- orthorhombic MgVO3 (Cmcm, orthorhombic): Boltzmann equation in r2SCAN+U (remark: without scattering by spins) r2SCAN+U Boltzmann-transport phonon thermal conductivity anisotropy factor (highest/lowest direction) at T = 600 K 1.47, r2SCAN+U BTE phonon thermal conductivity κph in the direction of poorest heat conduction at 600 K 4.46 W m-1 K-1, mean phonon thermal conductivity κph at 600 K calculated using r2SCAN with a Hubbard U correction 5.64 W m-1 K-1